* tetragonal CaIr2Sb2 [P4/nmm]: r²SCAN formation energy -0.5 eV per atom
* tetragonal VRh2Cu [P4/mmm]: r²SCAN volume 13 Å³ per atom
* orthorhombic germanium ditelluride (GeTe2) [Fdd2]: r2SCAN+rVV10 energy above hull 40 meV/atom, cohesive energy 3.03 eV/atom, density 4.97 g/cm³, formation energy with spin-orbit coupling -0.005 eV/atom
* K2LiSrBr5 [Cmc21]: r2SCAN+rVV10 formation energy -2.1 eV per atom
* CsLaMgBr6 [P-31c]: r2SCAN+rVV10 shifted to the HSE06 gap refractive index at 589 nm (across c) 1.73, refractive index at 589 nm (along c) 1.71
* orthorhombic rubidium tetrathiophosphate (Rb3PS4) [Pnma]: HSE calculated band gap 4.1 eV
* orthorhombic Sr3Pt4Zn4 [Immm]: r²SCAN volume 22 Å³ per atom
* hexagonal Hf3MnAl3Si2 [P-62m]: r²SCAN electrons per atom (filled shells, Si 3p) 3.0, band centre from the Fermi level (filled shells, Si 3p) -4.06 eV
* NiAs-type RhBi: r²SCAN plasma frequency 6.39 eV, rms Fermi velocity 7.40 ×10⁵ m/s, resistivity times mean free path 9.37 ×10⁻¹⁶ Ω m², lowest plasma frequency 5.70 eV, highest plasma frequency 6.71 eV, resistivity times mean free path along best axis 8.51 ×10⁻¹⁶ Ω m²
* monoclinic La2In5Bi5 [C2/m]: r2SCAN+rVV10 interband ε2 (3 eV) 15, interband ε2 (5 eV) 5.6
* tetragonal Sr2Pd3CuAs4 [P-4m2]: r²SCAN colour CIELAB (L*) 75, colour CIELAB (a*) 4, colour CIELAB (b*) 33, colour CIELAB (C*) 33
* tetragonal FeCuSb [P4/nmm]: r²SCAN field gradient Vzz (Fe) 0.50 ×10²¹ V/m², field gradient's asymmetry (Fe) 0.00, field gradient Vzz (Cu) -1.35 ×10²¹ V/m², field gradient's asymmetry (Cu) 0.00, quadrupole coupling size (Cu) 7.17 MHz, highest NQR line (Cu) 3.58 MHz
* orthorhombic V6ZnGa [Amm2]: r²SCAN net magnetic moment 0.0 μB per atom
* tetragonal HfAuGa2 [P4/mmm]: r²SCAN formation energy -0.5 eV per atom
* TaVB2 [Amm2]: r²SCAN shear modulus 230 GPa, Young's modulus 547 GPa, Poisson ratio 0.19, density 10.4 g/cm³, hydrostatic bulk modulus 290 GPa, universal anisotropy index 0.09
* tetragonal ordered ScIn0.5Al0.5 [P4/mmm]: r²SCAN electrons per atom (filled shells, Al 3p) 2.5, band centre from the Fermi level (filled shells, Al 3p) -2.45 eV
* orthorhombic Gd2FeCo2 [Immm]: r²SCAN reflectance (450 nm) 51 %, reflectance (550 nm) 51 %, reflectance (633 nm) 53 %, reflectance (650 nm) 54 %
* Y5Pd2Te [I4/mcm]: r²SCAN permittivity at 633 nm (ε1) -4.3, permittivity at 633 nm (ε2) 13
* tetragonal HfPd5In2 [I4/mmm]: r²SCAN plasma frequency 3.84 eV, rms Fermi velocity 6.49 ×10⁵ m/s, resistivity times mean free path 23.3 ×10⁻¹⁶ Ω m², lowest plasma frequency 3.43 eV, highest plasma frequency 4.03 eV, resistivity times mean free path along best axis 21.4 ×10⁻¹⁶ Ω m²
* orthorhombic La2Zn3 [Fdd2]: r²SCAN nearest neighbours (Zn–Zn) 2.61 Å, nearest neighbours (La–Zn) 3.14 Å
* orthorhombic CaAuIn4 [Cmcm]: r²SCAN field gradient Vzz (Ca) 1.92 ×10²¹ V/m², field gradient's asymmetry (Ca) 0.36, quadrupole coupling size (Ca) 1.89 MHz, highest NQR line (Ca) 0.400 MHz
* MgNi2Ga5 [Immm]: r²SCAN mean Bader basin volume (Mg) 7.5 Å³, mean Bader basin volume (Ni) 17.5 Å³, mean Bader basin volume (Ga) 16.3 Å³
* C10H16Cl3N5Os [C2/c]: r2SCAN+rVV10 mean Bader charge (Os) 1.87 e, mean Bader charge (C) 0.19 e, mean Bader charge (N) -0.77 e, mean Bader charge (H) 0.12 e, mean Bader charge (Cl) -0.58 e
* RbSnP [P63mc]: r2SCAN+rVV10 energy above hull 0.0 meV/atom, cohesive energy 3.06 eV/atom, density 4.21 g/cm³, formation energy with spin-orbit coupling -0.442 eV/atom